Q: What does the Wannier-Mott model (on r2SCAN's masses and permittivity) give for NaLiSi2C4 in P3m1 (remark: by the Wannier-Mott model)?
A: The theoretical binding energy of the exciton that the optical gap counts is 0.08 eV.